formula	space group	case	functional	remark	energy of formation [eV]
Al₃BN₂P₂	P-4m2, no. 115	neutral missing N atom (VN), relative to the pure elements, supercell of 64 atoms	TM	doubtful: it includes the strain energy of another functional's geometry	5.02
HfZr2TaN4	P3m1	neutral Hf vacancy, 32-atom cell, from the pure elements	MACE-MPA-0 (machine-learned potential)	-	3.22